Calculated properties

Task: estimate the AM05 result for monoclinic ordered KSn<sub>0.5</sub>Ge<sub>0.5</sub>Cl<sub>3</sub> [Pm, monoclinic].
Answer: calculated smallest direct gap 2.725 eV

Task: estimate the B3LYP result for CdMg4O5 [I-4m2].
Answer: calculated smallest direct gap 3.754 eV

Task: estimate the HSE06 result for tetragonal SnTiSi<sub>2</sub>O<sub>8</sub> [I-4m2, tetragonal].
Answer: calculated smallest direct gap 4.749 eV

Task: estimate the revTPSS result for SnSi7C8 [R3m] (+3.6% shear strain between [0001] and [1-100]).
Answer: calculated smallest direct gap 2.042 eV

Q: What does PBE give for monoclinic ordered Sn<sub>0.5</sub>GeSi<sub>1.5</sub>N<sub>4</sub> [C2, monoclinic] ((001)-plane biaxial strain: -1.6%)?
A: The calculated smallest direct gap is 2.230 eV.

Q: What does r2SCAN+D3(BJ) give for hexagonal PF<sub>5</sub> [P6<sub>3</sub>/mmc, hexagonal] ([1-100]–[0001] shear strain: +4.5%)?
A: The calculated smallest direct gap is 8.459 eV.

Task: estimate the r2SCAN result for rhombohedral Li<sub>2</sub>BiNbO<sub>6</sub> [R-3, rhombohedral] (lattice parameters set to Li<sub>2</sub>TaNbO<sub>6</sub> values).
Answer: calculated smallest direct gap 2.380 eV

Task: estimate the PBE result for trigonal Al<sub>3</sub>PAs<sub>2</sub> [P3m1, trigonal] (under uniaxial strain of -3% in the [11-20] direction, other dimensions fixed).
Answer: calculated smallest direct gap 1.971 eV

Q: What does PBE+U give for cubic CaTa<sub>2</sub>O<sub>6</sub> [Fm-3m, cubic]?
A: The calculated smallest direct gap is 2.103 eV.

Q: What does PBE+D3 give for trigonal ordered In<sub>0.5</sub>Ga<sub>0.5</sub>S<sub>0.75</sub>Se<sub>0.25</sub> [P3m1, trigonal]?
A: The calculated smallest direct gap is 0.796 eV.

Task: estimate the LDA+U result for rhombohedral Li<sub>2</sub>TaAsO<sub>6</sub> [R-3, rhombohedral] (lattice parameters set to Li<sub>2</sub>TaNbO<sub>6</sub> values).
Answer: calculated smallest direct gap 2.381 eV

Task: estimate the PBE+D3 result for rhombohedral CuBiSbCl [R3m, rhombohedral] (under an applied pressure of 1 GPa).
Answer: calculated smallest direct gap 0.685 eV